First-principles data

| Formula | Symmetry | Case | Theory | Result |
|---|---|---|---|---|
| hexagonal osmium diboride | - | wavelength: 208, thickness: 10 | r2SCAN, from the optical spectrum | plasma energy of the free electrons 3.95 eV |
| rhombohedral MgGa4N4 | R3m, no. 160 | - | HSE06 hybrid DFT | computed band gap 2.28 eV |